DFT results

Task: estimate the transition-state theory on optB88-vdW//r²SCAN+rVV10 result for the reaction N-H* + Ru(dmpd)2 → N-Ru(dmpd)* + Hdmpd (Ru(dmpd)2 = bis(2,4-dimethylpentadienyl)ruthenium) on AlN(0001) with 0.75 ML NH2 + 0.25 ML NH3 on the surface Al atoms (cell footprint 1.00 nm², gas pressure set to 10 Pa) (remark: r2SCAN+rVV10 missed its lab check on sticking probabilities; a lower path may exist; an upper limit; the polar slab has an unscreened field).
Answer: log₁₀ of the net reaction rate per surface site (s⁻¹) at 150 °C, side reactions ignored -20.9, log₁₀ of the net reaction rate per surface site (s⁻¹) at 250 °C, side reactions ignored -17.1, log₁₀ of the net reaction rate per surface site (s⁻¹) at 350 °C, side reactions ignored -14.5 and log₁₀ of the net reaction rate per surface site (s⁻¹) at 450 °C, side reactions ignored -12.5